| crystal | system | functional | remark | number of contacts per unit area between film Sc and electrode Mo atoms [per nm²] | min. contact length (film Sc to electrode Mo) [angstrom] | average length of interfacial contacts between Sc atoms of the film and Mo atoms of the electrode [angstrom] |
|---|---|---|---|---|---|---|
| a shorted capacitor of wurtzite Al0.67Sc0.33N (0001) on Mo(110) and under Al(111) | 8 cation planes thick, ordered alloy with zigzag chains of the rarer cation, bcc Mo and fcc Al strained to fit the film, abrupt single-domain model, polarized away from the top interface, at the interface that the polarization points toward | r2SCAN+rVV10 | not checked against measurements; an electrode reconstructed | 16.9 | 2.77 | 3.47 |